formula, symmetry, case, functional, remark, result
PbVO3Cl, Pnma, holes, r²SCAN + spin-orbit coupling, -, thermoelectric power at 600 K and a carrier density of 1e+18 cm⁻³ 789 μV K⁻¹; thermoelectric power at 600 K and a carrier density of 1e+19 cm⁻³ 591 μV K⁻¹; thermoelectric power at 600 K and a carrier density of 1e+20 cm⁻³ 393 μV K⁻¹; thermoelectric power at 600 K and a carrier density of 1e+21 cm⁻³ 197 μV K⁻¹
RhAsS, Pca21, electron transport, r²SCAN + spin-orbit coupling, "The undoped crystal's own electrons and holes change the coefficient by 10 μV/K or more up to 10¹⁸ per cm³ at 900 K, and the second set's often at heavier doping and lower temperature too. Those values hang on the gap, and on giving electrons and holes the same relaxation time. r2SCAN usually makes a gap too narrow. HSE06 gives these bands a gap of 1.83 eV", thermoelectric power at 600 K and a carrier density of 1e+18 cm⁻³ -725 μV K⁻¹; thermoelectric power at 600 K and a carrier density of 1e+19 cm⁻³ -528 μV K⁻¹; thermoelectric power at 600 K and a carrier density of 1e+20 cm⁻³ -336 μV K⁻¹; thermoelectric power at 600 K and a carrier density of 1e+21 cm⁻³ -176 μV K⁻¹
BaTaSbO6, P-31c, holes, r²SCAN + spin-orbit coupling, -, thermoelectric power at 600 K and a carrier density of 1e+18 cm⁻³ 766 μV K⁻¹; thermoelectric power at 600 K and a carrier density of 1e+19 cm⁻³ 568 μV K⁻¹; thermoelectric power at 600 K and a carrier density of 1e+20 cm⁻³ 372 μV K⁻¹; thermoelectric power at 600 K and a carrier density of 1e+21 cm⁻³ 188 μV K⁻¹
LiBiPd2O4, P4/nmm, electrons, r²SCAN + spin-orbit coupling, "The undoped crystal's own electrons and holes change the coefficient by 10 μV/K or more up to 10¹⁸ per cm³ at 600 K and up to 10¹⁹ at 900 K, and the second set's often at heavier doping and lower temperature too. Those values hang on the gap, and on giving electrons and holes the same relaxation time. r2SCAN usually makes a gap too narrow. HSE06 gives these bands a gap of 1.66 eV", thermoelectric power at 600 K and a carrier density of 1e+18 cm⁻³ -527 μV K⁻¹; thermoelectric power at 600 K and a carrier density of 1e+19 cm⁻³ -359 μV K⁻¹; thermoelectric power at 600 K and a carrier density of 1e+20 cm⁻³ -175 μV K⁻¹; thermoelectric power at 600 K and a carrier density of 1e+21 cm⁻³ -57 μV K⁻¹
Cs2Ni3Se4, Fmmm, electron transport, r²SCAN + spin-orbit coupling, "The undoped crystal's own electrons and holes change the coefficient by 10 μV/K or more up to 10¹⁸ per cm³ at 600 K and up to 10¹⁹ at 900 K, and the second set's often at heavier doping and lower temperature too. Those values hang on the gap, and on giving electrons and holes the same relaxation time. r2SCAN usually makes a gap too narrow. HSE06 gives these bands a gap of 1.93 eV", thermoelectric power at 600 K and a carrier density of 1e+18 cm⁻³ -713 μV K⁻¹; thermoelectric power at 600 K and a carrier density of 1e+19 cm⁻³ -546 μV K⁻¹; thermoelectric power at 600 K and a carrier density of 1e+20 cm⁻³ -348 μV K⁻¹; thermoelectric power at 600 K and a carrier density of 1e+21 cm⁻³ -152 μV K⁻¹
Ba2VO2F5, P-1, holes, HSE06 + spin-orbit coupling, "The holes are so heavy that they may hop rather than move in bands, which the calculation assumes", thermoelectric power at 600 K and a carrier density of 1e+18 cm⁻³ 781 μV K⁻¹; thermoelectric power at 600 K and a carrier density of 1e+19 cm⁻³ 582 μV K⁻¹; thermoelectric power at 600 K and a carrier density of 1e+20 cm⁻³ 384 μV K⁻¹; thermoelectric power at 600 K and a carrier density of 1e+21 cm⁻³ 181 μV K⁻¹
ordered Hg0.25Cd0.75Te, I-42m, holes, r²SCAN + spin-orbit coupling, "The undoped crystal's own electrons and holes change the coefficient by 10 μV/K or more up to 10¹⁸ per cm³ at 600 K and up to 10¹⁹ at 900 K, and the second set's often at heavier doping and lower temperature too. Those values hang on the gap, and on giving electrons and holes the same relaxation time. r2SCAN usually makes a gap too narrow. HSE06 gives these bands a gap of 0.87 eV", thermoelectric power at 600 K and a carrier density of 1e+18 cm⁻³ 530 μV K⁻¹; thermoelectric power at 600 K and a carrier density of 1e+19 cm⁻³ 356 μV K⁻¹; thermoelectric power at 600 K and a carrier density of 1e+20 cm⁻³ 173 μV K⁻¹; thermoelectric power at 600 K and a carrier density of 1e+21 cm⁻³ 61 μV K⁻¹
Ba3Ga2O6, I4/mmm, electron transport, r²SCAN + spin-orbit coupling, -, thermoelectric power at 600 K and a carrier density of 1e+18 cm⁻³ -493 μV K⁻¹; thermoelectric power at 600 K and a carrier density of 1e+19 cm⁻³ -298 μV K⁻¹; thermoelectric power at 600 K and a carrier density of 1e+20 cm⁻³ -126 μV K⁻¹
InGa2F9, P321, holes, r²SCAN + spin-orbit coupling, "The holes are so heavy that they may hop rather than move in bands, which the calculation assumes", thermoelectric power at 600 K and a carrier density of 1e+18 cm⁻³ 846 μV K⁻¹; thermoelectric power at 600 K and a carrier density of 1e+19 cm⁻³ 647 μV K⁻¹; thermoelectric power at 600 K and a carrier density of 1e+20 cm⁻³ 449 μV K⁻¹; thermoelectric power at 600 K and a carrier density of 1e+21 cm⁻³ 253 μV K⁻¹
ordered Ba0.75Ca0.25O, Amm2, holes, HSE06 + spin-orbit coupling, -, thermoelectric power at 600 K and a carrier density of 1e+18 cm⁻³ 745 μV K⁻¹; thermoelectric power at 600 K and a carrier density of 1e+19 cm⁻³ 547 μV K⁻¹; thermoelectric power at 600 K and a carrier density of 1e+20 cm⁻³ 352 μV K⁻¹; thermoelectric power at 600 K and a carrier density of 1e+21 cm⁻³ 172 μV K⁻¹
Ag3NSeO3, R3c, electron transport, r²SCAN + spin-orbit coupling, "The undoped crystal's own electrons and holes change the coefficient by 10 μV/K or more up to 10¹⁸ per cm³ at 900 K, and the second set's often at heavier doping and lower temperature too. Those values hang on the gap, and on giving electrons and holes the same relaxation time. r2SCAN usually makes a gap too narrow. HSE06 gives these bands a gap of 1.84 eV", thermoelectric power at 600 K and a carrier density of 1e+18 cm⁻³ -488 μV K⁻¹; thermoelectric power at 600 K and a carrier density of 1e+19 cm⁻³ -292 μV K⁻¹; thermoelectric power at 600 K and a carrier density of 1e+20 cm⁻³ -120 μV K⁻¹
LiOH·H2O, C2/m, electron transport, r²SCAN + spin-orbit coupling, -, thermoelectric power at 600 K and a carrier density of 1e+18 cm⁻³ -509 μV K⁻¹; thermoelectric power at 600 K and a carrier density of 1e+19 cm⁻³ -313 μV K⁻¹; thermoelectric power at 600 K and a carrier density of 1e+20 cm⁻³ -135 μV K⁻¹
Ba2Ge5N8, Pmn21, holes, r²SCAN + spin-orbit coupling, -, thermoelectric power at 600 K and a carrier density of 1e+18 cm⁻³ 739 μV K⁻¹; thermoelectric power at 600 K and a carrier density of 1e+19 cm⁻³ 541 μV K⁻¹; thermoelectric power at 600 K and a carrier density of 1e+20 cm⁻³ 342 μV K⁻¹; thermoelectric power at 600 K and a carrier density of 1e+21 cm⁻³ 139 μV K⁻¹
MoAl3, C2/m, holes, r²SCAN + spin-orbit coupling, "The undoped crystal's own electrons and holes change the coefficient by 10 μV/K or more up to 10²⁰ per cm³ at 300 K, up to 10²¹ at 600 K and up to 10²¹ at 900 K, and the second set's often at heavier doping and lower temperature too. Those values, of which some even have their sign reversed, hang on the overlap, and on giving electrons and holes the same relaxation time. HSE06 gives these bands a gap of 0.09 eV", thermoelectric power at 600 K and a carrier density of 1e+18 cm⁻³ -46 μV K⁻¹; thermoelectric power at 600 K and a carrier density of 1e+19 cm⁻³ -41 μV K⁻¹; thermoelectric power at 600 K and a carrier density of 1e+20 cm⁻³ 15 μV K⁻¹; thermoelectric power at 600 K and a carrier density of 1e+21 cm⁻³ 69 μV K⁻¹
BiScO3, C2/c, holes, HSE06 + spin-orbit coupling, -, thermoelectric power at 600 K and a carrier density of 1e+18 cm⁻³ 754 μV K⁻¹; thermoelectric power at 600 K and a carrier density of 1e+19 cm⁻³ 556 μV K⁻¹; thermoelectric power at 600 K and a carrier density of 1e+20 cm⁻³ 360 μV K⁻¹; thermoelectric power at 600 K and a carrier density of 1e+21 cm⁻³ 183 μV K⁻¹
AgMg2InSe4, I-42m, holes, HSE06 + spin-orbit coupling, -, thermoelectric power at 600 K and a carrier density of 1e+18 cm⁻³ 682 μV K⁻¹; thermoelectric power at 600 K and a carrier density of 1e+19 cm⁻³ 484 μV K⁻¹; thermoelectric power at 600 K and a carrier density of 1e+20 cm⁻³ 292 μV K⁻¹; thermoelectric power at 600 K and a carrier density of 1e+21 cm⁻³ 135 μV K⁻¹
BaPtS2, Cmcm, electrons, r²SCAN + spin-orbit coupling, "The undoped crystal's own electrons and holes change the coefficient by 10 μV/K or more up to 10¹⁸ per cm³ at 300 K, up to 10²⁰ at 600 K and up to 10²⁰ at 900 K, and the second set's often at heavier doping and lower temperature too. Those values hang on the gap, and on giving electrons and holes the same relaxation time. r2SCAN usually makes a gap too narrow. HSE06 gives these bands a gap of 0.92 eV", thermoelectric power at 600 K and a carrier density of 1e+18 cm⁻³ -28 μV K⁻¹; thermoelectric power at 600 K and a carrier density of 1e+19 cm⁻³ -88 μV K⁻¹; thermoelectric power at 600 K and a carrier density of 1e+20 cm⁻³ -248 μV K⁻¹; thermoelectric power at 600 K and a carrier density of 1e+21 cm⁻³ -117 μV K⁻¹
Y3MgAlS7, P63, holes, HSE06 + spin-orbit coupling, -, thermoelectric power at 600 K and a carrier density of 1e+18 cm⁻³ 620 μV K⁻¹; thermoelectric power at 600 K and a carrier density of 1e+19 cm⁻³ 423 μV K⁻¹; thermoelectric power at 600 K and a carrier density of 1e+20 cm⁻³ 236 μV K⁻¹; thermoelectric power at 600 K and a carrier density of 1e+21 cm⁻³ 79 μV K⁻¹
SnW2O8, P2/c, electron transport, HSE06 + spin-orbit coupling, -, thermoelectric power at 600 K and a carrier density of 1e+18 cm⁻³ -577 μV K⁻¹; thermoelectric power at 600 K and a carrier density of 1e+19 cm⁻³ -380 μV K⁻¹; thermoelectric power at 600 K and a carrier density of 1e+20 cm⁻³ -198 μV K⁻¹; thermoelectric power at 600 K and a carrier density of 1e+21 cm⁻³ -71 μV K⁻¹
BaSb2B4O12, C2/c, holes, r²SCAN + spin-orbit coupling, "The holes are so heavy that they may hop rather than move in bands, which the calculation assumes", thermoelectric power at 600 K and a carrier density of 1e+18 cm⁻³ 765 μV K⁻¹; thermoelectric power at 600 K and a carrier density of 1e+19 cm⁻³ 567 μV K⁻¹; thermoelectric power at 600 K and a carrier density of 1e+20 cm⁻³ 369 μV K⁻¹; thermoelectric power at 600 K and a carrier density of 1e+21 cm⁻³ 176 μV K⁻¹
SrCaLaSbO6, Pc, holes, HSE06 + spin-orbit coupling, "The holes are so heavy that they may hop rather than move in bands, which the calculation assumes", thermoelectric power at 600 K and a carrier density of 1e+18 cm⁻³ 817 μV K⁻¹; thermoelectric power at 600 K and a carrier density of 1e+19 cm⁻³ 619 μV K⁻¹; thermoelectric power at 600 K and a carrier density of 1e+20 cm⁻³ 420 μV K⁻¹; thermoelectric power at 600 K and a carrier density of 1e+21 cm⁻³ 223 μV K⁻¹
marcasite-type RuSb2, -, electron transport, HSE06 + spin-orbit coupling, -, thermoelectric power at 600 K and a carrier density of 1e+18 cm⁻³ -327 μV K⁻¹; thermoelectric power at 600 K and a carrier density of 1e+19 cm⁻³ -399 μV K⁻¹; thermoelectric power at 600 K and a carrier density of 1e+20 cm⁻³ -214 μV K⁻¹; thermoelectric power at 600 K and a carrier density of 1e+21 cm⁻³ -72 μV K⁻¹
RhGa3, P42/mnm, holes, HSE06 + spin-orbit coupling, -, thermoelectric power at 600 K and a carrier density of 1e+18 cm⁻³ 4 μV K⁻¹; thermoelectric power at 600 K and a carrier density of 1e+19 cm⁻³ 5 μV K⁻¹; thermoelectric power at 600 K and a carrier density of 1e+20 cm⁻³ 7 μV K⁻¹; thermoelectric power at 600 K and a carrier density of 1e+21 cm⁻³ 15 μV K⁻¹
ZnGeAsP, Cc, electron transport, HSE06 + spin-orbit coupling, -, thermoelectric power at 600 K and a carrier density of 1e+18 cm⁻³ -591 μV K⁻¹; thermoelectric power at 600 K and a carrier density of 1e+19 cm⁻³ -397 μV K⁻¹; thermoelectric power at 600 K and a carrier density of 1e+20 cm⁻³ -222 μV K⁻¹; thermoelectric power at 600 K and a carrier density of 1e+21 cm⁻³ -95 μV K⁻¹
MgZn3S4, P-43m, electrons, r²SCAN + spin-orbit coupling, -, thermoelectric power at 600 K and a carrier density of 1e+18 cm⁻³ -389 μV K⁻¹; thermoelectric power at 600 K and a carrier density of 1e+19 cm⁻³ -200 μV K⁻¹; thermoelectric power at 600 K and a carrier density of 1e+20 cm⁻³ -65 μV K⁻¹
K2PdF4, C2/m, holes, HSE06 + spin-orbit coupling, "The holes are so heavy that they may hop rather than move in bands, which the calculation assumes", thermoelectric power at 600 K and a carrier density of 1e+18 cm⁻³ 827 μV K⁻¹; thermoelectric power at 600 K and a carrier density of 1e+19 cm⁻³ 628 μV K⁻¹; thermoelectric power at 600 K and a carrier density of 1e+20 cm⁻³ 430 μV K⁻¹; thermoelectric power at 600 K and a carrier density of 1e+21 cm⁻³ 228 μV K⁻¹
Ba2Ca2P2Se, I4/mmm, holes, HSE06 + spin-orbit coupling, -, thermoelectric power at 600 K and a carrier density of 1e+18 cm⁻³ 613 μV K⁻¹; thermoelectric power at 600 K and a carrier density of 1e+19 cm⁻³ 415 μV K⁻¹; thermoelectric power at 600 K and a carrier density of 1e+20 cm⁻³ 221 μV K⁻¹; thermoelectric power at 600 K and a carrier density of 1e+21 cm⁻³ 75 μV K⁻¹
Mg6HfO8, Fm-3m, electron transport, r²SCAN + spin-orbit coupling, -, thermoelectric power at 600 K and a carrier density of 1e+18 cm⁻³ -459 μV K⁻¹; thermoelectric power at 600 K and a carrier density of 1e+19 cm⁻³ -264 μV K⁻¹; thermoelectric power at 600 K and a carrier density of 1e+20 cm⁻³ -100 μV K⁻¹
Sc4GeTe4, C2/m, holes, HSE06 + spin-orbit coupling, -, thermoelectric power at 600 K and a carrier density of 1e+18 cm⁻³ -31 μV K⁻¹; thermoelectric power at 600 K and a carrier density of 1e+19 cm⁻³ -30 μV K⁻¹; thermoelectric power at 600 K and a carrier density of 1e+20 cm⁻³ -13 μV K⁻¹; thermoelectric power at 600 K and a carrier density of 1e+21 cm⁻³ 25 μV K⁻¹
RbSc(SO4)2, P-3m1, holes, HSE06 + spin-orbit coupling, -, thermoelectric power at 600 K and a carrier density of 1e+18 cm⁻³ 834 μV K⁻¹; thermoelectric power at 600 K and a carrier density of 1e+19 cm⁻³ 636 μV K⁻¹; thermoelectric power at 600 K and a carrier density of 1e+20 cm⁻³ 438 μV K⁻¹; thermoelectric power at 600 K and a carrier density of 1e+21 cm⁻³ 238 μV K⁻¹
SrSc2S4, Pnma, electrons, r²SCAN + spin-orbit coupling, -, thermoelectric power at 600 K and a carrier density of 1e+18 cm⁻³ -553 μV K⁻¹; thermoelectric power at 600 K and a carrier density of 1e+19 cm⁻³ -356 μV K⁻¹; thermoelectric power at 600 K and a carrier density of 1e+20 cm⁻³ -172 μV K⁻¹; thermoelectric power at 600 K and a carrier density of 1e+21 cm⁻³ -67 μV K⁻¹
Ba3Ge6O12N2, P-3, electron transport, HSE06 + spin-orbit coupling, -, thermoelectric power at 600 K and a carrier density of 1e+18 cm⁻³ -468 μV K⁻¹; thermoelectric power at 600 K and a carrier density of 1e+19 cm⁻³ -274 μV K⁻¹; thermoelectric power at 600 K and a carrier density of 1e+20 cm⁻³ -106 μV K⁻¹